Simulation summary

Crystal & Symmetry & Functional & Mean electronic relative permittivity & Long-wavelength refractive index (mean over directions) & Birefringence (extraordinary less ordinary index) \\
\hline
NaLi$_2$WO$_3$F$_3$ & R3 & AK13 & 2.436 & 1.561 & -0.105 \\